the NiB (100) surface (No. 62) (ISPIN = 1) was studied in r2SCAN, where its γ_surf equals 1.97 J/m².

the Li2ZnMn3O8 (100) surface (No. 198) was studied in r2SCAN, where its γ_surf equals 1.18 J/m².

the LiBe2BO4 (011) surface (No. 62) was studied in r2SCAN, where its γ_surf equals 1.18 J/m².

the Pb3As2S8 (10-11) surface (No. 167) was studied in r2SCAN, where its γ_surf equals 0.22 J/m².